free-standing (001) slab of tetragonal (P42/nmc) ZrO2 with 6 cation layers, Miller indices referred to a 3.6 × 3.6 × 5.2 Å cell, NH substituted for O, 2 per 26 Å² surface cell on each side; r²SCAN+rVV10 (remark: not checked against measurements); cation Bader charge averaged over cation layer 1 on both sides (layer 1 = outermost) 2.51 e; cation Bader charge averaged over cation layer 2 on both sides (layer 1 = outermost) 2.66 e; cation Bader charge averaged over cation layer 3 on both sides (layer 1 = outermost) 2.68 e
wurtzite GaN with Sr on 12.5% of the cation sites and Ti on 12.5% of the cation sites, stress-free, one quasi-random Ga36Sr6Ti6N48 cell, uniform polarization reversal through the layered hexagonal structure; DFT (r2SCAN) (remark: the same calculation in r2SCAN+rVV10 missed its lab check; real films switch at far lower fields); intrinsic switching field from the maximum slope of the energy path, forward 36.6 MV/cm; Ec,int from the path's maximum slope, backward direction 32.9 MV/cm
a-TiO2 (4.1 OH/nm²), reaction Ru(tmm)(CO)3 → Ru(tmm)(CO)2* + CO (Ru(tmm)(CO)3 = tricarbonyl(trimethylenemethane)ruthenium) at a full inhibitor layer of butanethiol (bound by BuSH + OH* → C4H9S* + H2O; 2.7 per nm²), less one molecule per cell,, cell footprint 1.46 nm²; ωB97M-V//r²SCAN+rVV10 (remark: not checked against measurements; from a constrained structure, not a true saddle; one patch of a glass that a learned potential made); saddle-point energy relative to the isolated reactants 1.26 eV; activation barrier from the adsorbed state 1.94 eV
[Zn(H3SiO4)(H2O)5]⁺(aq), octahedral, singlet, ligand bound by 1 O, protonated at O ×3; ligand, in any protonation state: silicate; ωB97M-V/SMD//B3LYP-D4 with no outer waters; highest occupied MO energy -10.610 eV; lowest unoccupied MO energy (orbital may be spatially diffuse) 0.343 eV; continuum solvation free energy ΔG_solv -335.2 kJ/mol; dipole moment relative to the centre of mass 9.07 D
clean TiN(100) with adsorbed MoO2Cl2, not dissociated, surface concentration 0.86E14 cm-2; rev-vdW-DF2 (remark: the same calculation in r2SCAN+rVV10 missed its lab check); adsorption energy, negative when adsorption is favourable -4.16 eV
Ru(0001), with a quarter layer of O in hcp hollows (2×2), reaction Ru(dmbd)(CO)3 → C9H9O3Ru* + H* (by C-H scission, on the surface's metal atoms; Ru(dmbd)(CO)3 = tricarbonyl(2,3-dimethylbutadiene)ruthenium), 1.01 nm² cell; optB88-vdW//r²SCAN+rVV10 (remark: not checked against measurements); ΔEr for forming the adsorbed products from the non-interacting reactants -1.57 eV
gaseous TaF5(C2H4), name: (ethylene)pentafluorotantalum; ωB97M-V//ωB97X-D3(BJ); anion relaxation energy (E_relaxed − E_neutral geometry) -1.20 eV
near-interfacial H_i defect in an a-SiO2/a-InGaZnO4 stack, 4.1 Å inside a-SiO2 from interface 2, coordinated by 1 O (q = +1) or 1 Si (q = -1); TASK (remark: one site in one model; shallow levels aren't counted); charge state stable throughout the band gap of amorphous InGaZnO4 1 e
Ge in Fd-3m, interstitial Au at the coherent twin boundary on (111), charge +1; HSE06 on r²SCAN geometries (VASP) (remark: not checked against measurements; the reference site may not be converged); E_seg at the most favorable fault site, negative for attraction to the fault -0.100 eV
monoclinic hafnium oxide, V(Hf)–Nb(Hf) center, most stable configuration on the diffusion path; hybrid DFT (HSE06) (remark: a rival form or path lies close; not checked against measurements); lowest principal value of the elastic dipole tensor for q = -3, EF = E_VBM (positive = expansive) -2.3 eV; middle eigenvalue of the elastic dipole tensor, charge state -3, EF at the valence band maximum (positive for lattice expansion) 1.3 eV; highest elastic dipole principal value for the defect with charge -3, Fermi level at the top of the valence band (expansion positive) 14.5 eV
amorphous Ga-Zn-O with Ga:Zn = 2:1, Ga atom (neighbours O at 1.80, 1.81, 1.87 and 1.95 Å; nearest metal Ga at 3.10 Å; 3.39 Å from the defect) at interstitial H (charge 0; as H on metal; nearest metals Zn at 1.7 Å, Zn at 2.8 Å, Ga at 3.2 Å, Ga at 3.3 Å and Ga at 3.4 Å); HSE06 on r²SCAN geometries (remark: a learned potential made the glass; this form is never the stable one in HSE06); integrated s spin density within the atom's PAW sphere 0.000 electrons; p spin population ρp inside the atom's PAW sphere -0.001 electrons; d contribution to the atomic spin moment inside the PAW sphere 0.000 electrons
alpha-quartz SiO2 in P3221, vacancy of Si, net spin 0 μB at charge -2 and 1 μB at charge -3; DD-r²SCAN (remark: a lower electronic state was found; an unsure charge correction; such values missed their lab check); E(q = -2, Req of q = -3) − E(q = -2, Req of q = -2) 4.74 eV; E(q = -3, Req of q = -2) − E(q = -3, Req of q = -3) 4.95 eV
H⁻ + RuCl3 dissociation channel of isolated RuHCl3⁻; ωB97M-V//ωB97X-D3(BJ) (remark: not checked against measurements; a ground state's spin is unsure); energy change on dissociation at 0 K 5.09 eV
gaseous ScCl2(SH); PBE0-D3(BJ); permanent dipole moment 0.66 D; highest occupied molecular orbital eigenvalue, ε_HOMO -8.07 eV; calculated frontier orbital energy gap 5.11 eV; zero-point vibrational energy 29.2 kJ/mol; standard-state entropy at 298 K 357 J/(mol K); harmonic vibrational frequency of the most intense IR band 466 cm^-1
H-terminated Si(110) (one H per top Si atom) with 2.4 HF per nm² adsorbed, simulation cell with a 1.25 nm² cross-section parallel to the surface; r²SCAN+rVV10 (remark: a rebuilt layer, which a real surface needn't reach; from a provisional projection); ⟨ICOHP⟩ of F–Si bonds, added F bound to 1 Si -8.69 eV; mean ICOBI per F–Si bond, added F with 1 Si neighbours 0.68
orthorhombic NiSi (nickel monosilicide) in Pnma, phosphorus trapped by the nickel vacancy, 5 Ni and 3 Si neighbouring P, after migration of one Si from its own sublattice to that of Ni, energy to create the vacancy included, P supplied by P2 gas, Ni removed to a pure Ni reservoir; r²SCAN+rVV10 on rescaled r²SCAN geometries (remark: not checked against measurements); solution energy without ZPE correction 1.76 eV; ΔE_sol (with r2SCAN ZPE correction) 1.79 eV
MgO(111) (hydroxylated, initial bridging OH: 13.1 nm⁻², HF adsorbed: 6.6 nm⁻²), simulation cell with a 0.92 nm² cross-section parallel to the surface; HSE06//r²SCAN+rVV10 (remark: a rebuilt layer, which a real surface needn't reach); vacuum-referenced VBM of the slab's upper half -6.73 eV; lowest unoccupied eigenvalue of the upper half of the slab, aligned to the vacuum level -1.01 eV
the reaction Rh(cyclo[CCHCHCHCH])(CO)2* → Rh(CO)2* + cyclo[CCHCHCHCH]* on Si-terminated MnP-type RhSi(011) (axes b < a < c); rev-vdW-DF2 (remark: this method missed its lab check); activation barrier relative to the adsorbed reactant 0.59 eV
N DB with two Si back bonds near the Si3N4/(001) Si interface, 0.0 Å into the Si from interface 2, total charge +1, reaction: among the atoms of N-H + H in a bond of the channel, a step that breaks Si-H and Si-H and forms Si-Si and N-H; HSE06 + transition-state theory with a kT/h prefactor (remark: one path at one site in one model; a more direct path may be much lower; the reactants have a lower arrangement; this method missed its lab check); lg(kf/s⁻¹), ZPE-corrected, at 125 °C 7.3; lg(kf/s⁻¹), ZPE-corrected, at 400 °C 9.8
single Re adatom on freestanding graphene with a four-atom hole (one C and its three neighbours) passivated by one H per rim atom (6 rim atoms), at the top of the penetration barrier; r²SCAN+rVV10; energy cost of deforming the sheet 7.60 eV
two-atom system of uncharged Be and Y in free space, most stable electronic state found; scalar-relativistic r²SCAN; highest occupied orbital eigenvalue εH at 2.4 Å -3.70 eV
InGaZnO4 (amorphous, low density, 4.75 g/cm³), In atom (bonded to 5 O; 3.57 Å from the defect) at an O vacancy (charge 0; the missing O was bonded to 2 In and 1 Ga; nearest metals Ga at 1.6 Å, In at 1.8 Å, In at 2.4 Å, Ga at 3.4 Å and In at 3.6 Å); DFT (r2SCAN) (remark: not checked against measurements; a learned potential made the glass; with the core hole its sign may differ); In 1s binding energy shift in the initial-state approximation, relative to the In mean in the pristine film -0.09 eV; initial-state In 1s core-level binding energy shift relative to the same atom in the defect-free structure 0.10 eV
O(2×1)/Mo(110) with threefold-hollow adsorption at θ_O = 0.5, C atom (bonded to O and Ru) of intact adsorbed tricarbonyl(1,3-cyclohexadiene)ruthenium, coverage 0.89 × 10¹⁴ cm⁻²; r²SCAN ΔSCF on r²SCAN+rVV10 geometries (remark: its lab check passed, but had no case like this; at best metastable, as a reacted form is lower); C 1s core-electron binding energy (CEBE) from EF on a scale anchored to one measured line 286.47 eV
the reaction CHC(O)CF(O)O* → CHC(O)CFO* + O* on Cu(111); optB88-vdW//rev-vdW-DF2 (remark: not checked against measurements); ΔE of reaction with adsorbates at infinite separation -0.55 eV
Ta2N in P-31m, Au migration by the interstitial mechanism; DFT (r2SCAN); Bader atomic charge of gold in the transition-state configuration -1.11 e; magnetic moment of Au at the transition state 0.0 μ_B; transition-state relaxation volume 21.0 Å^3; minimum Au-Ta distance at the transition state 2.34 Å; minimum Au-N distance at the transition state 2.75 Å
amorphous In-Ga-O with In:Ga = 3:1, O atom (of a hydroxyl; neighbours In at 2.17 Å (which has 6 O), Ga at 2.17 Å (6 O), In at 2.34 Å (5 O); H at 0.979 Å; 0.98 Å from the defect) at an O vacancy holding two H (charge +2; as one H on metal and a hydroxyl; the missing O was bonded to 3 In; nearest metals In at 1.8 Å, In at 2.2 Å, In at 2.3 Å, In at 3.7 Å and In at 3.7 Å); r²SCAN ΔSCF (remark: a learned potential made the glass; without the cell's charged background, about 0.2 eV higher per unit of positive charge); O 1s BE shift vs. mean O BE of the defect-free film 1.48 eV
Si(001)-(2×1):H with one Ge atom in the nearest like top-layer position not directly bonded to the reaction site, which is itself not part of the H coverage, reaction SiH2Cl2(g) → SiH2Cl* + Cl* (dissociative adsorption) at the two atoms of one dimer (bare Si and bare Si), cell cross-section 2.36 nm² parallel to the surface; rev-vdW-DF2//r²SCAN+rVV10 (remark: r2SCAN+rVV10 missed its lab check on barriers); activation energy from the adsorbed state 0.08 eV; energy of the transition state above the separated reactants -0.32 eV; reverse activation barrier Ea(rev) 1.86 eV; ΔE‡_overall, largest rise from any state to a subsequent one 0.08 eV
alpha-alumina in R-3c, Si(Al)–C(O) center, charge -1, C1 symmetry, local vibrational mode: the highest of 2, mainly a stretch of Si-C; DFT (r2SCAN) (remark: its lab check passed, but had no case like this); Δω_harm (²⁸Si→³⁰Si at defect Si) -4.0 cm^-1; Δω_harm (¹²C→¹³C at defect C) -36.4 cm^-1
2H-molybdenum diselenide, Ge(Se) defect; r²SCAN+rVV10 (remark: this charge state isn't settled); nearest-neighbour Ge–Mo distance, charge state 0 2.48 Å; displacement of Ge from the lattice site in charge state 0 0.03 Å
HfO2 (Pbcn, SG 60) with cerium at 3.12% of cation sites, zero stress, one Hf31CeO64 special quasirandom structure (SQS); r²SCAN+rVV10; effective coordination number of Ce 5.8; average bond distance of Ce to its bonded neighbors 2.224 Å; effective coordination number of Hf 5.8; average bond distance of Hf to its bonded neighbors 2.082 Å; effective coordination number of O 2.9; average bond distance of O to its bonded neighbors 2.085 Å
the aqueous cleavage of the Ge-Ge bond of Ge(GeH3)2(OH)-GeH3 (a cluster model of germanium) by water, 3 further explicit waters, in pure water, direct path with no adduct; PBE0-D3(BJ)/SMD//B3LYP-D4 (remark: this method missed its lab check; rough, as its top isn't a saddle; ωB97M-V's barriers for Ge and SiGe are far above those from measured etch rates); Gibbs free energy barrier at 25 °C (largest rise from the reactants or any preceding minimum) 145.5 kJ/mol; log₁₀(k_TST/s⁻¹) per bond (pure H₂O, 25 °C) -12.7
rutile TiO2 with 3 Te for Ti in 8 formula units, one quasi-random cell, stress-free, space group C2, the ideal rutile cell's axes a ≤ b; PBEsol on r²SCAN+rVV10 geometries (remark: this method missed its lab check); high-frequency dielectric constant along a 6.18; ε∞ (E ∥ b) 6.18; high-frequency dielectric constant along c 8.58